First-principles data

| compound | system | theory | remark | isotropic ¹¹⁵In hyperfine coupling [MHz] | principal ¹¹⁵In hyperfine value (smallest in size) [MHz] | principal ¹¹⁵In hyperfine value (middle in size) [MHz] | principal ¹¹⁵In hyperfine value (largest in size) [MHz] |
|---|---|---|---|---|---|---|---|
| a-InGaZnO4 (low density, 4.75 g/cc) | In atom (neighbours O at 2.03, 2.08, 2.09 and 2.13 Å; nearest metal Zn at 3.26 Å; 5.42 Å from the defect) at an O vacancy holding one H (charge 0; as H on metal; the missing O was bonded to 2 In, 1 Ga and 1 Zn; nearest metals In at 1.9 Å, In at 2.5 Å, Zn at 2.6 Å, Ga at 2.9 Å and Zn at 3.4 Å) | r2SCAN | not checked against measurements; a learned potential made the glass; it may ionize in a larger cell; this method's Ga and In couplings were 30 to 70% too small in two measured radicals; the isotropic part lacks core polarization; this form is never the stable one in HSE06 | 176 | 175 | 175 | 177 |